DFT results

With vdW-DF3-opt2, we obtain for intermetallic PdPt (R-3m, No. 166) an average DOS within approximately ±0.2 eV of the Fermi level of 1.971 states/eV per atom and an average Fermi velocity of 3.283 10⁵ m/s.

With SCAN, we obtain for Sn5Ge2Si3 (Imm2, No. 44) (-1.6% biaxial strain in the (100) plane) an average DOS within approximately ±0.2 eV of the Fermi level of 0.099 states/eV per atom.

Calculations on Sn2Hg3Se2Te3 (R3m) with AM05 yield an average DOS within approximately ±0.2 eV of the Fermi level of 0.329 states/eV per atom.

Calculations on intermetallic NbTaAl2 (Cmmm, No. 65) with WC yield an average DOS within approximately ±0.2 eV of the Fermi level of 0.472 states/eV per atom and an average Fermi velocity of 4.747 10⁵ m/s.

With MVS, we obtain for Ti6O (P-31m) an average DOS within approximately ±0.2 eV of the Fermi level of 0.617 states/eV per atom.

Calculations on In2AlP2Sb (P-3m1, No. 164) with DFT-r2SCAN yield an average DOS within approximately ±0.2 eV of the Fermi level of 0.344 states/eV per atom.

With r²SCAN+SOC, we obtain for intermetallic V5Ag (Cmmm, No. 65) an average DOS within approximately ±0.2 eV of the Fermi level of 0.882 states/eV per atom.

Calculations on BaPtZn2Si (I4mm) with DFT-r2SCAN yield an average DOS within approximately ±0.2 eV of the Fermi level of 0.382 states/eV per atom, a direction-averaged ωp of 4.505 eV, an intraband plasma energy for polarisation parallel to the basal plane of 4.119 eV, an ωp ∥ c of 5.192 eV, a ⟨ρλ⟩ (orientational average) of 17.68 10⁻¹⁶ Ω m² and a product of resistivity and electron mean free path in the ab plane of 18.13 10⁻¹⁶ Ω m².

Calculations on TaRh2B4 (tantalum rhodium boride) (Immm, No. 71) (+1.5% uniaxial strain along [001], other dimensions held) with SOGGA11 yield an average DOS within approximately ±0.2 eV of the Fermi level of 0.234 states/eV per atom, an E_strained − E_unstrained of 3.049 meV atom⁻¹ and a tension-positive uniaxial stress of 6.899 GPa.

Calculations on Pb2GeSn (Pmm2, No. 25) (at 1.5 GPa) with mBEEF yield an average DOS within approximately ±0.2 eV of the Fermi level of 0.221 states/eV per atom.

Calculations on intermetallic Ta2Al (Fmmm, No. 69) (on the lattice of Mo2Al) with N12 yield an average DOS within approximately ±0.2 eV of the Fermi level of 0.788 states/eV per atom, an average Fermi velocity of 4.504 10⁵ m/s, a direction-averaged ωp of 6.033 eV and a ⟨ρλ⟩ (orientational average) of 7.605 10⁻¹⁶ Ω m².

Calculations on Hf2Zr2As (P-3m1) with DFT-PBEsol yield an average DOS within approximately ±0.2 eV of the Fermi level of 0.836 states/eV per atom, a VRH shear modulus G of 35.17 GPa, a modulus of elasticity (Hill average) of 95.00 GPa, a C11 of 151.3 GPa, a C12 of 88.56 GPa and a C13 of 72.09 GPa.

With DFT-HSE06, we obtain for intermetallic KAu2 (Imma, No. 74) an average DOS within approximately ±0.2 eV of the Fermi level of 0.203 states/eV per atom, a VRH shear modulus G of 13.86 GPa, a modulus of elasticity (Hill average) of 37.25 GPa, a Poisson's ratio νH in the Hill approximation of 0.344, a longitudinal acoustic velocity (polycrystalline average) of 2.521 km s⁻¹ and a polycrystalline shear wave velocity of 1.229 km s⁻¹.

With DFT-PBEsol, we obtain for NbNiSi2 (niobium nickel silicide) (P4/nmm, No. 129) an average DOS within approximately ±0.2 eV of the Fermi level of 0.702 states/eV per atom, a spin polarization near EF of 1.26 %, a VRH shear modulus G of 115.7 GPa, a modulus of elasticity (Hill average) of 287.5 GPa, a C11 of 309.9 GPa and a C12 of 135.4 GPa.

With DFT-r2SCAN, we obtain for intermetallic Cu3Pt (I4/mmm, No. 139) an average DOS within approximately ±0.2 eV of the Fermi level of 0.315 states/eV per atom, an average Fermi velocity of 7.762 10⁵ m/s, a direction-averaged ωp of 6.572 eV, an intraband plasma energy for polarisation parallel to the basal plane of 6.408 eV, an ωp ∥ c of 6.890 eV and a ⟨ρλ⟩ (orientational average) of 9.564 10⁻¹⁶ Ω m².

Calculations on intermetallic SrNiCu2 (R3m, No. 160) with DFT-PBEsol yield an average DOS within approximately ±0.2 eV of the Fermi level of 0.464 states/eV per atom, an average Fermi velocity of 5.317 10⁵ m/s, a VRH shear modulus G of 31.03 GPa, a modulus of elasticity (Hill average) of 80.96 GPa, a C11 of 169.6 GPa and a C12 of 61.01 GPa.

Calculations on Rh3Sn (Pm-3m) with rev-vdW-DF2 yield an average DOS within approximately ±0.2 eV of the Fermi level of 1.091 states/eV per atom and an average Fermi velocity of 3.126 10⁵ m/s.

Calculations on intermetallic WRhCu2 (P4/mmm, No. 123) with SCAN yield an average DOS within approximately ±0.2 eV of the Fermi level of 0.956 states/eV per atom and an average Fermi velocity of 3.327 10⁵ m/s.

Calculations on intermetallic Ni5PdCu2 (I4/mmm, No. 139) with HSE12s yield an average DOS within approximately ±0.2 eV of the Fermi level of 0.283 states/eV per atom, a spin polarization near EF of -18.78 % and a maximum atom-resolved spin moment of 1.624 μB.

Calculations on intermetallic TaNbPd3 (Cmcm, No. 63) with DFT-PBEsol yield an average DOS within approximately ±0.2 eV of the Fermi level of 0.673 states/eV per atom, a VRH shear modulus G of 79.40 GPa, a modulus of elasticity (Hill average) of 211.7 GPa, a Poisson's ratio νH in the Hill approximation of 0.333, a longitudinal acoustic velocity (polycrystalline average) of 5.004 km s⁻¹ and a polycrystalline shear wave velocity of 2.503 km s⁻¹.

Calculations on Heusler TiRu2Al with DFT-HSE06 yield an average DOS within approximately ±0.2 eV of the Fermi level of 0.700 states/eV per atom and an average Fermi velocity of 4.057 10⁵ m/s.

With OFR2, we obtain for NiP (Cmcm) an average DOS within approximately ±0.2 eV of the Fermi level of 0.431 states/eV per atom and an average Fermi velocity of 6.176 10⁵ m/s.

With BEEF-vdW, we obtain for NbWSSe3 (P3m1, No. 156) (-0.8% biaxial strain in the (0001) plane) an average DOS within approximately ±0.2 eV of the Fermi level of 0.556 states/eV per atom, an E_strained − E_unstrained of 1.878 meV atom⁻¹ and an average of the two in-plane principal stresses (tension taken as positive) of -1.547 GPa.

Calculations on MgRhAgGa (F-43m) with DFT-PBEsol yield an average DOS within approximately ±0.2 eV of the Fermi level of 0.454 states/eV per atom, an average Fermi velocity of 7.276 10⁵ m/s, a VRH shear modulus G of 30.25 GPa, a modulus of elasticity (Hill average) of 84.20 GPa, a C11 of 139.7 GPa and a C12 of 124.4 GPa.

With vdW-DF-cx, we obtain for intermetallic PtLi2Cu4 (I4/mmm, No. 139) (on the lattice of PtAu2Cu4) an average DOS within approximately ±0.2 eV of the Fermi level of 0.308 states/eV per atom.

Calculations on Ge2Se3 (R-3m, No. 166) with DFT (LDA) yield an average DOS within approximately ±0.2 eV of the Fermi level of 0.413 states/eV per atom.

Calculations on RuPtNiSi3 (ruthenium platinum nickel silicide) (R3m, No. 160) with DFT (LDA) yield an average DOS within approximately ±0.2 eV of the Fermi level of 0.611 states/eV per atom.

Calculations on intermetallic Ti6PdIn (Pm-3, No. 200) with DFT-PBEsol yield an average DOS within approximately ±0.2 eV of the Fermi level of 1.273 states/eV per atom, a VRH shear modulus G of 52.40 GPa, a modulus of elasticity (Hill average) of 138.8 GPa, a C11 of 223.5 GPa, a C12 of 86.47 GPa and a C44 of 43.75 GPa.

Calculations on Dy2CuAu (Fm-3m) (+3% shear strain between [110] and [001]) with DFT-r2SCAN yield an average DOS within approximately ±0.2 eV of the Fermi level of 1.703 states/eV per atom, an average Fermi velocity of 1.991 10⁵ m/s, a spin polarization near EF of -69.32 %, a maximum atom-resolved spin moment of 4.628 μB, an E_strained − E_unstrained of -238.3 meV atom⁻¹ and a shear stress σs of 1.077 GPa.

Calculations on Zr2VB4 (zirconium vanadium boride) (Immm, No. 71) (-1.2% biaxial strain in the (001) plane) with r²SCAN+rVV10 yield an average DOS within approximately ±0.2 eV of the Fermi level of 0.389 states/eV per atom, an E_strained − E_unstrained of 3.979 meV atom⁻¹ and an average of the two in-plane principal stresses (tension taken as positive) of -4.791 GPa.

Calculations on intermetallic TaAu5 (P-62m, No. 189) with DFT-PBEsol yield an average DOS within approximately ±0.2 eV of the Fermi level of 0.371 states/eV per atom, a VRH shear modulus G of 55.72 GPa, a modulus of elasticity (Hill average) of 152.8 GPa, a C11 of 300.4 GPa, a C12 of 167.3 GPa and a C13 of 136.9 GPa.

Calculations on rock salt zirconium carbide (Fm-3m, No. 225) (+2% uniaxial strain along [111], other dimensions held) with DFT-r2SCAN yield an average DOS within approximately ±0.2 eV of the Fermi level of 0.134 states/eV per atom, an E_strained − E_unstrained of 7.275 meV atom⁻¹ and a tension-positive uniaxial stress of 8.817 GPa.